{"compound": "rhombohedral Hf4Mn2Fe3Co3", "space_group": "No. 166", "method": "MACE-MPA-0 (machine-learned potential)", "minimum optical phonon frequency ω_min at the Γ point (imaginary modes negative) [cm⁻¹]": 70.15}
{"compound": "YPdAu4", "space_group": "F-43m", "method": "GGA-PBEsol", "minimum optical phonon frequency ω_min at the Γ point (imaginary modes negative) [cm⁻¹]": 22.67}
{"compound": "TiMnCoSn", "space_group": "F-43m", "method": "HSE06", "minimum optical phonon frequency ω_min at the Γ point (imaginary modes negative) [cm⁻¹]": 235.2}
{"compound": "rhombohedral PdPbF6", "space_group": "No. 166", "method": "N12", "minimum optical phonon frequency ω_min at the Γ point (imaginary modes negative) [cm⁻¹]": -43.00, "mean clamped-ion dielectric constant": 3.714, "static refractive index n(0) averaged over directions": 1.927}
{"compound": "Ca4Hf3TiO11", "space_group": "Pm", "method": "MACE-MPA-0 (machine-learned potential)", "minimum optical phonon frequency ω_min at the Γ point (imaginary modes negative) [cm⁻¹]": -108.8}
{"compound": "tetragonal ScMnPd6", "space_group": "No. 123", "method": "PET-OMat-S (machine-learned potential)", "minimum optical phonon frequency ω_min at the Γ point (imaginary modes negative) [cm⁻¹]": 93.30}
{"compound": "rhombohedral Ag3NbSe3Te", "space_group": "No. 160", "method": "GGA-PBEsol", "minimum optical phonon frequency ω_min at the Γ point (imaginary modes negative) [cm⁻¹]": 41.88, "E_onset (α = 10 μm⁻¹) [eV]": 1.998, "spectral reflectance at 589 nm [%]": 35.90, "n(589 nm)": 3.835, "imaginary refractive index (589 nm)": 0.745, "n(193 nm)": 2.117}
{"compound": "Ta2O5", "space_group": "Cmmm", "system": "started as Cmmm", "method": "GGA-PBEsol", "minimum optical phonon frequency ω_min at the Γ point (imaginary modes negative) [cm⁻¹]": 10.24, "mean clamped-ion dielectric constant": 5.492, "static refractive index n(0) averaged over directions": 2.343, "experimental value": "Ta2O5 (phase not stated): electronic permittivity = 4.84 (from refractive index squared), refractive index = 2.27 (at 488 nm)"}
{"compound": "monoclinic La4BiSbSe2", "space_group": "No. 10", "method": "GGA-PBEsol", "minimum optical phonon frequency ω_min at the Γ point (imaginary modes negative) [cm⁻¹]": 58.73}
{"compound": "tetragonal TiMnRh2", "space_group": "No. 123", "method": "GGA-PBEsol", "remark": "not the ground state", "minimum optical phonon frequency ω_min at the Γ point (imaginary modes negative) [cm⁻¹]": 147.2}
{"compound": "tetragonal Ba2Pt4Sn3Bi", "space_group": "No. 115", "method": "PET-OMat-S (machine-learned potential)", "minimum optical phonon frequency ω_min at the Γ point (imaginary modes negative) [cm⁻¹]": -51.42}
{"compound": "tetragonal HfCu2Zn", "space_group": "No. 123", "method": "HSE06", "minimum optical phonon frequency ω_min at the Γ point (imaginary modes negative) [cm⁻¹]": 115.0}